First-principles data

Formula  Symmetry  Case  Theory  Remark  Result  experiment
HfGe2Si3N8  Pm, No. 6  -  MACE-MPA-0 (machine-learned potential)  -  ΔH_f -0.8 eV atom⁻¹  -
RuAl2  I4/mmm  -0.5% biaxial strain in the (001) plane  DFT-PBEsol  -  a 3.111 angstrom; cell length c 8.464 angstrom; D_calc 6.284 g cm⁻³; mean NN distance 2.579 angstrom; shortest Ru–neighbor distance in the first coordination shell 2.579 angstrom; longest Ru bond length in the first coordination shell 3.111 angstrom  unstrained RuAl2 (Fddd): density 6.206 g/cm³ (X-ray)
ReSeTe  P-3m1, No. 164  -  DFT (LDA)  doubtful: it includes the strain energy of another functional's geometry  ΔH_f 0.1 eV atom⁻¹  -
AlBP2  Pm, No. 6  uniaxial strain ∥ [001]: +1%, transverse dimensions constant  mBJ  -  conduction-band effective mass 0.44 m_e  -
KZn4SbO3  P-6m2  -  MACE-MPA-0 (machine-learned potential)  -  bulk elastic modulus 52 GPa  -
YAl3N4  C2/m, No. 12  with the lattice vectors of YSc3N4  DFT-PBEsol  -  mean NN distance 2.055 angstrom; mean distance between the aluminum site and the 6 closest atoms 2.250 angstrom  -
ordered Mg0.75Zn0.25O  R-3m, No. 166  biaxially strained by -2.25% in the (10-10) plane, cell otherwise fixed  DFT-PBEsol  -  strain energy 13.68 meV per atom  -
CrSi2  P6422  -1.2% uniaxial strain along [0001]  DFT-r2SCAN  -  conduction-band effective mass 0.90 m_e  unstrained CrSi2 (C40, P6222): electron mass 20.2 m_e (density-of-states)
HfSi5C4Ge2  Pmm2, No. 25  +0.8% (100) biaxial strain  PET-MAD-S 1.6 (machine-learned potential)  -  atomic volume 14 Å^3/atom  -
Ti2PdZn  P4/mmm, No. 123  -3% (001) biaxial strain  DFT-PBEsol  -  lowest zone-centre optic mode frequency (negative when imaginary) 99.42 1/cm  -
SnSe2  -  nanosheet, with the lattice vectors of SnS2  DFT-PBE  -  electron affinity (EA) 5.2 eV  -
RbZn2BO3F2  R32  -  AM05  -  computed minimum direct band gap 4.244 eV  -
MoReS2Se2  P-6m2, No. 187  -  DFT (LDA)  -  net magnetic moment μ 0.0 μB/atom  -
bcc Ti  -  -  vdW-DF-cx  -  DOS near E_F (about ±0.2 eV) 2.189 states/eV per atom; mean Fermi speed 3.084 10⁵ m/s; c11 106.8 GPa; c12 122.1 GPa; c44 44.94 GPa  -
rock-salt BaS  -  +2% strain applied along the [110] axis  PW91  -  lowest zone-centre optic mode frequency (negative when imaginary) 131.2 1/cm  -
Fe2Au3Ni3  P-4m2, No. 115  -  DFT-PBEsol  -  net magnetic moment μ 1.0 μB/atom  -
AlB6P7  Fmm2  -  PBE+D3(BJ)  -  DOS near E_F (about ±0.4 eV) 0.074 states/eV per atom  -
As3Al3N4Sb2  P3m1, No. 156  -  rev-vdW-DF2  -  ΔH_f -0.4 eV atom⁻¹  -
ordered Sn0.5Ge0.5  R-3m, No. 166  +2% (0001) biaxial strain  DFT-r2SCAN  -  DOS near E_F (about ±0.2 eV) 0.149 states/eV per atom; strain energy 6.705 meV per atom; mean in-plane stress (negative in compression) 1.923 GPa  -
Ni2AlAs  Pmc2_1, No. 26  -1% (010) biaxial strain  DFT-PBE  -  atomic volume 13 Å^3/atom  -
ordered Ta0.5Nb0.5C  P-6m2, No. 187  -  WC  doubtful: it includes the strain energy of another functional's geometry  ΔH_f -0.5 eV atom⁻¹  -
CsCl-type TiNi  -  -  DFT (LDA)  -  DOS near E_F (about ±0.2 eV) 1.398 states/eV per atom; mean Fermi speed 3.392 10⁵ m/s  -
Li2GaAlO4  C2/m, No. 12  -1% (001) biaxial strain  DFT-PBE  -  conduction-band effective mass 0.47 m_e  -
ordered Sn1.5Ge1.5As4  R3, No. 146  -3% strain applied along the [0001] axis  DFT-r2SCAN  -  strain energy 6.529 meV per atom; applied uniaxial stress (σ > 0 for tension) -2.712 GPa  -